Simulation summary

Within MS2, CGeSi4Sn2 in Cm is found to have a density of states within about 0.4 eV of the Fermi level of 0.094 states/eV per atom. The neutral V_Ti defect (next to 6 C) in CNTi2 in R-3m (32-atom cell) was studied in rev-vdW-DF2, where its density of states within about 0.4 eV of the Fermi level equals 0.294 states/eV per atom. Within DFT-PBEsol, the C_N defect (next to 3 Nb and 3 Ta) in N3Nb2Ta in P-6m2 (16.7% C) is found to have a density of states within about 0.4 eV of the Fermi level of 0.258 states/eV per atom. Within DFT (LDA), Hg in P6/mmm is found to have a density of states within about 0.4 eV of the Fermi level of 0.262 states/eV per atom. The Ag_Cu defect in CoCuPt in P3m1 (25% Ag) was studied in DFT-PBE, where its density of states within about 0.4 eV of the Fermi level equals 0.940 states/eV per atom, its spin polarisation near the Fermi level equals -63.29 %, its net spin moment of the cell equals 7.642 μB and its largest spin moment on one atom equals 1.777 μB. Within DFT-PBEsol, As4HfZr in Pmn2_1 is found to have a density of states within about 0.4 eV of the Fermi level of 0.171 states/eV per atom. The B_C defect in orthorhombic CMo2 (12.5% B) was studied in DFT-PBEsol, where its density of states within about 0.4 eV of the Fermi level equals 0.549 states/eV per atom. The Ni_Al defect (site 2 of 6) in Al12Mo2NbTa in Pmmm (8.33% Ni) was studied in DFT-PBEsol, where its density of states within about 0.4 eV of the Fermi level equals 0.425 states/eV per atom, its spin polarisation near the Fermi level equals -7.58 %, its net spin moment of the cell equals 0.310 μB and its largest spin moment on one atom equals 0.189 μB. Within revPBE, TaIn in Pm-3m is found to have a density of states within about 0.4 eV of the Fermi level of 1.011 states/eV per atom. The neutral V_C defect in CSi3 in P-4m2 (32-atom cell) was studied in DFT-PBE, where its density of states within about 0.4 eV of the Fermi level equals 0.237 states/eV per atom. A neutral Si-on-Ge antisite in Si2CGe in P-4m2 (under -1% of biaxial strain in the (001) plane (on the ordered crystal's own axes), 32-atom cell) was studied in DFT (LDA), where its density of states within about 0.4 eV of the Fermi level equals 0.140 states/eV per atom. NiPdSi4Ti2 in Pm was studied in DFT-r2SCAN, where its density of states within about 0.4 eV of the Fermi level equals 0.365 states/eV per atom.